r2SCAN ΔSCF on r2SCAN+rVV10 geometries run on amorphous HfO2 with 6.7 OH per nm², surface Hf atom (bonded to 6 O, and to O of the adsorbate; 3.2 Å below the adsorbate-free surface's top heavy atom) beside reacted MeSO3H (split into CH3O3S (on Hf) and H (on O)), coverage 0.84 per nm² (remark: its lab check passed, but had no case like this; one small patch, and a learned potential made the glass; its calibration, in a metal, may not carry over; other products may be lower; less sure for a transition metal in a compound) finished: Hf 4f7/2 XPS peak position on a binding-energy scale zeroed at the adsorbate-free surface's vacuum level and calibrated with one measured line = 20.87 eV
PBEsol ΔSCF on r2SCAN+rVV10 geometries run on dried amorphous SiO2 surface with strained, exposed Si and a free OH density of 1.4 nm⁻², Hf atom (bonded to 4 O, and to O of the surface) of intact adsorbed Hf(OMe)4, coverage 0.69 per nm² (remark: its lab check passed, but had no case like this; one small patch, and a learned potential made the glass; the surface is metastable, as it has a lower form; its calibration, in a metal, may not carry over; at best metastable, as a reacted form is lower; less sure for a transition metal in a compound) finished: Hf 4f7/2 XPS peak position on a binding-energy scale zeroed at the adsorbate-free surface's vacuum level and calibrated with one measured line = 22.66 eV
r2SCAN ΔSCF on r2SCAN+rVV10 geometries run on Si3N4(0001) (β phase, NH2: 6.0 nm⁻², NH: 6.0 nm⁻²), Hf atom (in Cl2H2HfN; bonded to N and 2 Cl, and to 4 N of the surface) of the adsorbed product of the step N-HfCl3* + NH3 → N-HfCl2(NH2)* + HCl (earlier: HfCl4 binds at N-H and loses Cl as HCl), coverage 0.67 per nm² (remark: its lab check passed, but had no case like this; its calibration, in a metal, may not carry over; the product may have lower forms; less sure for a transition metal in a compound) finished: Hf 4f7/2 XPS peak position on a binding-energy scale zeroed at the adsorbate-free surface's vacuum level and calibrated with one measured line = 19.92 eV
PBEsol ΔSCF on r2SCAN+rVV10 geometries run on pristine Ru(0001), Hf atom (bonded to 4 N, and to 2 Ru of the surface) of intact adsorbed Hf(NEtMe)4, coverage 0.63 per nm² (remark: its lab check passed, but had no case like this; its calibration, in a metal, may not carry over; less sure for a transition metal in a compound) finished: BE(Hf 4f7/2) relative to the Fermi edge with single-line experimental calibration = 14.97 eV
HSE06 ΔSCF on r2SCAN+rVV10 geometries run on bare, unpassivated (0001) surface of the α polymorph of Al2O3, Hf atom (bonded to 4 N, and to 3 O of the surface) of intact adsorbed Hf(NEtMe)4, coverage 0.73 per nm² (remark: its lab check passed, but had no case like this; its calibration, in a metal, may not carry over; less sure for a transition metal in a compound) finished: Hf 4f7/2 XPS peak position on a binding-energy scale zeroed at the adsorbate-free surface's vacuum level and calibrated with one measured line = 22.00 eV